monoclinic tungsten diphosphide, (010)-oriented surface, slab thickness = 4.7 Å
functional: optB88-vdW
remark: doubtful: it includes the strain energy of another functional's geometry
γ$_{surf}$: 1.97 J m-2

barium hexaboride (Pm-3m), (110)-oriented surface, slab thickness = 6.0 Å
functional: vdW-DF3-opt1
remark: doubtful: it includes the strain energy of another functional's geometry
γ$_{surf}$: 2.82 J m-2

Sc2InAlN4 (P4/mmm), (110) surface, 6.7 Å film
functional: r2SCAN
γ$_{surf}$: 1.04 J m-2

Sc$_3$CoCu$_2$ (Cmmm), (010)-oriented surface, slab thickness = 6.7 Å
functional: HSE12s
remark: doubtful: it includes the strain energy of another functional's geometry
γ$_{surf}$: 1.26 J m-2

ZrTaSi (I4/mmm), (001)-oriented surface, slab thickness = 21.9 Å
functional: HSE06
remark: doubtful: it includes the strain energy of another functional's geometry
γ$_{surf}$: 1.94 J m-2

CrAlF$_6$ (R-3), (11-20)-oriented surface, slab thickness = 9.9 Å
functional: SevenNet-0 (machine-learned potential)
γ$_{surf}$: 0.81 J m-2

ordered LaP$_{0.5}$As$_{0.5}$ (R-3m), (11-20)-oriented surface, slab thickness = 6.4 Å
functional: vdW-DF-C09
remark: doubtful: it includes the strain energy of another functional's geometry
γ$_{surf}$: 1.51 J m-2

BaIr$_2$BAs (I4mm), (100)-oriented surface, slab thickness = 6.0 Å
functional: HSE06
remark: doubtful: it includes the strain energy of another functional's geometry
γ$_{surf}$: 1.37 J m-2